Computed values

| formula | system | functional | remark | initial-state ΔBE(O 1s) vs. the O mean in the defect-free film [eV] | initial-state oxygen 1s core-electron binding energy minus that of the same atom without the defect [eV] |
|---|---|---|---|---|---|
| amorphous GaZnO_x (Ga/Zn = 2/1) | O atom (bonded to 3 Ga; 3.00 Å from the defect) at an O vacancy with two H 3.4 and 5.8 Å away (charge +2; as one H on metal and a hydroxyl; the missing O was bonded to 2 Ga and 1 Zn; the metals nearest to the vacant site are Ga at 1.7 Å, Ga at 2.0 Å, Zn at 2.2 Å, Ga at 3.3 Å and Zn at 3.4 Å) | DFT (r2SCAN) | not checked against measurements; a learned potential made the glass; includes a lasting rearrangement of the glass; without the cell's charged background, about 0.2 eV higher per unit of positive charge; with the core hole its sign may differ | 0.55 | 0.13 |